Calculations on hexagonal ZrB2(11-20)/orthorhombic LaInO3(110) with r²SCAN+rVV10 yield a d_min (film–substrate) of 1.42 Å and a dipole potential step across the interface of 0.77 eV.
With dielectric-dependent PBE0, we obtain for a-SnTiO4 on GaN (remark: a learned potential made the glass) a computed E_g of the dielectric of 4.483 eV.
Calculations on a film of CoAl(110) on Nb2C(01−11) (anti-CdI2 structure) with r²SCAN+rVV10 yield an interfacial cleavage energy of 3.56 J m⁻², a metal–substrate work of adhesion W_a (not exceeding 2σ_metal) of 3.56 J m⁻², a Young's contact angle of 71 deg and an interfacial separation of 2.02 Å.
Calculations on the a-Al2O3–crystalline HfZrN2 interface, interfacial oxygen 7 nm⁻² with r²SCAN with HSE06 band edges (remark: a learned potential made the glass; doubtful) yield a φ_Bp of 3.646 eV.
With dielectric-dependent PBE0, we obtain for a-Sc0.6Zr0.4O1.7 on 1L MoS2 (remark: a learned potential made the glass; this method failed its lab check) a computed E_g of the dielectric of 5.636 eV.
With r²SCAN+rVV10, we obtain for cubic RuAl(110)/rhombohedral Ba2NF(10-14) a d_min (film–substrate) of 1.90 Å and a dipole potential step across the interface of 3.75 eV.
Calculations on hexagonal MoS2(0001)/perovskite KMgH3(110) with r²SCAN+rVV10 yield a work of separation (WoS) of 0.25 J m⁻², a d_min (film–substrate) of 2.71 Å and a dipole potential step across the interface of 0.09 eV.
With r²SCAN+rVV10 with HSE06 band edges, we obtain for L21 Co2MnAl(110) on top of cubic BP(110) (remark: this method failed a lab check: a barrier's change between two metals on one substrate) a φ_Bn of 1.28 eV and a φ_Bp of 0.67 eV.